DFT results

Formula	Space group	Case	Method	Remark	Highest phonon wavenumber at q = 0 (without LO–TO splitting) [1/cm]
TlGeSbBr6	P312	-	DFT (r2SCAN)	without LO-TO splitting	175
Al4P3Sb	Amm2	-	DFT (PBEsol)	without LO-TO splitting	427
Ag2CuZn	C2/m	-	DFT (r2SCAN)	without LO-TO splitting	201
HfReS2Te2	P3m1	-	rVV10	without LO-TO splitting	337
TiPtCu2	Cmcm	-	DFT (PBEsol)	without LO-TO splitting	263
MgHf3N4	Pm-3m	-	PET-MAD-S 1.6 (machine-learned potential)	without LO-TO splitting	520
Cs2RbTlPd2S4	Cm	+2.25% shear deformation between [001] and [010]	DFT (r2SCAN)	without LO-TO splitting	316
Al4AsS3	I4/mmm	+2.4% uniaxial strain along [001]	CHGNet 0.3.0 (machine-learned potential)	without LO-TO splitting	251
Be2Zn3Se4Te	R3m	-3% biaxial (11-20) strain at constant perpendicular cell length	hybrid DFT (HSE06)	without LO-TO splitting	586
Na2TiTeO6	R3	biaxially strained by -1.6% in the (0001) plane	MACE-MPA-0 (machine-learned potential)	without LO-TO splitting	678
Hf2V3Co	R-3m	-	MACE-MPA-0 (machine-learned potential)	without LO-TO splitting	183
CdAlSiN3	P2_1	+3% biaxial (100) strain at constant perpendicular cell length	DFT (PBEsol)	without LO-TO splitting	830
Cs2GaF5	P4/mmm	-	PET-MAD-S 1.6 (machine-learned potential)	without LO-TO splitting	505
Sc4PdNi2Cu	R-3m	+0.5% biaxial strain in the (10-10) plane	DFT (r2SCAN)	without LO-TO splitting	259
Ca2ScRuO6	Fm-3m	-	MACE-MPA-0 (machine-learned potential)	not the ground state; without LO-TO splitting	836
Mg3Zn3S2Te4	P3m1	-	DFT (r2SCAN)	without LO-TO splitting	379